Computed values

| formula | space group | system | method | remark | result |
|---|---|---|---|---|---|
| F diffusion into the W(110) surface | - | F coverage 10.5 nm⁻² (6 per cell), least strongly bound atom, lowest-energy subsurface site at depth ≤ 2.15 Å → lowest-energy site at depth 2.15–4.3 Å, others stay on the surface | RPBE on rescaled rev-vdW-DF2 geometries | not checked against measurements; the saddle leads to a state with another adatom moved; not the effective barrier, as the route passes a lower minimum that would trap the atom | energy of the saddle point relative to the starting site (without zero-point energy) 1.74 eV |
| NH₂/OH/NH-terminated a-Si₂N₂O (1.7, 3.4 and 3.4 groups/nm², respectively) | - | etch step (*NH)2(*O)Si(OH) + H2O(g) + H2O(g) → (*NH)2Si(OH)2 + *OH + H2O(g) (H2O breaking the Si-O back bond, with a second H2O as the proton's relay), Si center, neighbors before reaction O (1.62 Å), O (1.66 Å), N (1.70 Å) and N (1.73 Å), scission of the 1.66 Å bond, 1.18 nm² cell | rev-vdW-DF2//r2SCAN+rVV10 | not checked against measurements; its edge-sharing tetrahedra may be unusually reactive; one patch of a glass that a learned potential made; one site of one small amorphous model; the surface is metastable, as it has a lower form | reaction energy (from the separated reactants to the separated products) -0.39 eV; reaction energy (from the separated reactants to the adsorbed products, before desorption) -0.94 eV; desorption energy of the gaseous product 0.55 eV |
| α-quartz SiO₂ | P3₂21 | Sn on the Si site complexed with B on the Si site, ground-state configuration in each charge state | HSE | not checked against measurements | lowest principal value of the elastic dipole (positive if it expands the crystal) (charge -1, Fermi level at the valence band top) -4.8 eV; middle principal value of the elastic dipole (positive if it expands the crystal) (charge -1, Fermi level at the valence band top) -1.3 eV; highest principal value of the elastic dipole (positive if it expands the crystal) (charge -1, Fermi level at the valence band top) 4.0 eV |
| a shorted capacitor of polar (Pca21) HfO2 (001) between W(110) electrodes | - | 8 cation planes thick, bcc W strained to fit the film, abrupt single-domain model, polarization counted from cubic fluorite, with 1/2 O added for each outermost cation at its top interface | TASK on r2SCAN+rVV10 geometries | not checked against measurements | difference between the polarities in the two interfaces' mean electron barrier (polarized up minus down) -0.23 eV |